Simulation summary

Calculations on a complex of germanium replacing aluminum and interstitial nitrogen in 2H-AlN (charge -1, spin 1/2, about Cs symmetry, nucleus: Al with 4 N at 1.89 to 1.91 Å, 2.72 Å from the atom with the most spin, mean of 2 alike) with DD-PBE0 on HSE06 geometries (remark: this charge is never the stable one; the isotropic part lacks core polarization) yield a ²⁷Al isotropic hyperfine coupling constant of -11.0 MHz and an axial part b of the aluminum-27 hyperfine interaction (A∥ = A_iso + 2b) of 2.69 MHz.